r²SCAN run on BaVO₂(PO₄) (No. 14), (0 1 0) surface, terminated by O over Ba, from the bulk band edges finished: electron affinity = 3.96 eV
HSE run on CaSnO2S (P4mm), (100) surface, ending in CaO over SnOS, from the bulk band edges finished: electron affinity = 2.83 eV
r²SCAN run on strontium titanium oxide (0 1 1) surface (No. 74), terminated by O over Ti, from the bulk band edges finished: electron affinity = 5.16 eV; vs experimental value: SrTiO3 (perovskite, Pm-3m): electron affinity 4.1 eV
HSE run on RuGa₃ (0 0 1) surface (No. 136), terminated by RuGa over Ga, from the bulk band edges finished: electron affinity = 3.88 eV
HSE run on La₃MnFeS₇ (10-10) surface (No. 173), terminated by S over S and La, from the bulk band edges finished: electron affinity = 3.91 eV
r²SCAN run on LaCuS₂ (0 0 1) surface (No. 14), terminated by half a layer of S over Cu, from the bulk band edges finished: electron affinity = 3.45 eV
HSE run on Al₂Si₂O₇ (1 1 -1) surface (No. 15), terminated by 2 O over AlO, from the bulk band edges finished: electron affinity = 2.05 eV
r²SCAN run on Ge₅Si₁₁ (1 0 0) surface (No. 8), terminated by GeSi₃ over GeSi₃, GeSi₃, GeSi₃ and GeSi₃, from the bulk band edges finished: electron affinity = 4.17 eV
HSE run on CuAu-I ordered InGaAs2 (P-4m2), (001) surface, ending in half a plane of In over As, from the bulk band edges finished: electron affinity = 3.94 eV
r²SCAN+U run on Tl2Nb6VCl18 (R-3), (01-12) surface, ending in Tl over Cl, from the bulk band edges finished: electron affinity = 3.68 eV
HSE run on In₂Ti₂O₇ (1 1 0) surface (No. 12), terminated by O over O and In, from the bulk band edges finished: electron affinity = 3.61 eV
HSE run on rubidium cadmium tribromide (0 0 1) surface (No. 62), terminated by Br over Rb, from the bulk band edges finished: electron affinity = 2.82 eV
HSE run on brannerite-type copper(II) metavanadate (1 1 1) surface (No. 12), terminated by O over 2 O, from the bulk band edges finished: electron affinity = 5.35 eV
r²SCAN+U run on CrSn(PO4)2 (P21/m), (010) surface, ending in 2 O over CrSnP2O4, from the bulk band edges finished: electron affinity = 5.19 eV
HSE run on Cd2SnSiP4 (I-4), (101) surface, ending in half a plane of P over Cd, P and Sn, from the bulk band edges finished: electron affinity = 3.24 eV
r²SCAN+rVV10 run on C₁₀H₈CoN₂S₂ (0 0 1) surface (No. 15), terminated by H (out of CHS) over H, C, CS (out of CHS) and C, from the bulk band edges finished: electron affinity = 3.35 eV
r²SCAN run on wurtzite-derived Zn₃WN₄ (1 1 0) surface, terminated by Zn over N and Zn, from the bulk band edges finished: electron affinity = 2.65 eV
r²SCAN run on Zn₂Ge₂AsP₃ (1 1 -1) surface (No. 5), terminated by ZnGeP₂ over ZnGeAsP, from the bulk band edges finished: electron affinity = 4.04 eV
r²SCAN run on LiMg4Os2H13 (P63/mmc), (0001) surface, ending in MgH3 over Os, from the bulk band edges finished: electron affinity = 1.65 eV
HSE run on BaY2PtO5 (P4/mbm), (001) surface, ending in half a plane of O over Y2O, from the bulk band edges finished: electron affinity = 2.55 eV
HSE run on Ca₃Cu₂Zn₂P₄ (0001) surface (No. 164), terminated by Zn over P, from the bulk band edges finished: electron affinity = 3.18 eV
r²SCAN+U run on FeTi2O2(PO4)2 (P21/c), (100) surface, ending in half a plane of Fe over O, from the bulk band edges finished: electron affinity = 4.56 eV
HSE run on Cr2VS4 (C2/m), (20-1) surface, ending in S over Cr, from the bulk band edges finished: electron affinity = 4.28 eV
r²SCAN+rVV10 run on In₃AlAs₄ (2 1 0) surface (No. 215), terminated by As over InAl, from the bulk band edges finished: electron affinity = 4.28 eV
r²SCAN run on Ba3Ca2Si2N6 (C2/c), (110) surface, ending in N over Ba, from the bulk band edges finished: electron affinity = 0.20 eV
HSE run on SrCrF6 (C2/m), (100) surface, ending in F over 2 F, from the bulk band edges finished: electron affinity = 6.52 eV
r²SCAN run on hafnium zirconate (1 0 1) surface (No. 109), terminated by 2 O over 2 O and Hf₃Zr, from the bulk band edges finished: electron affinity = 2.74 eV
HSE run on GST-124 (1 0 0) surface (No. 55), terminated by Sb over Te and Te, from the bulk band edges finished: electron affinity = 4.12 eV
HSE run on Pr3SbO7 (Cmcm), (201) surface, ending in O (out of PrSbO2) over PrO (out of PrO2), O, PrO (out of PrO2) and PrSbO2, from the bulk band edges (remark: 4f levels left out) finished: electron affinity = 2.55 eV
HSE run on AgAlSeS (1 1 -1) surface (No. 9), terminated by Se over Al, from the bulk band edges finished: electron affinity = 3.96 eV
HSE run on GdTa3O9 (C2/m), (100) surface, ending in 2 Ta over O, from the bulk band edges finished: electron affinity = 3.24 eV
r²SCAN+rVV10 run on MgCdSn₂P₄ (1 0 1) surface (No. 82), terminated by half a layer of P over Mg, from the bulk band edges finished: electron affinity = 3.52 eV